Calculated properties

At the GGA-PBEsol level, Cu substituting for Ni at the Σ3 (112)[1-10] symmetric tilt grain boundary in CsCl-type NiAl (1.24 solute atoms per nm²) (remark: not checked against measurements) shows a segregation energy from the same sort of site in bulk NiAl (negative if bound) (most stable site) of -0.14 eV.